| Compound | System | Functional | Result |
|---|---|---|---|
| transition state of the gas-phase oxygen transfer CuCl + N2O → CuOCl + N2 | S = 1 pathway, step 2 of 2 | ωB97X-D3(BJ) | N-O distance (bond that the reaction breaks) 1.51 Å; N-O Mayer bond order (bond that the reaction breaks) 0.76; Cu-O distance (bond that the reaction forms) 1.80 Å; Cu-O Mayer bond order (bond that the reaction forms) 0.86 |
| gaseous ClNO⁻ | doublet, in loosely held pieces, anion of: nitrosyl chloride | ωB97X-D3(BJ) | N-O distance 1.150 Å; N-Cl distance 2.882 Å; Cl-N-O angle 105 degrees |
| reactant complex of the gas-phase oxygen transfer MoCp2 + N2O → MoOCp2 + N2 | triplet electronic state | ωB97X-D3(BJ) | N-O distance (bond that the reaction breaks) 1.18 Å; N-O Mayer bond order (bond that the reaction breaks) 1.70; Mo-O distance (bond that the reaction forms) 4.19 Å; Mo-O Mayer bond order (bond that the reaction forms) 0.00 |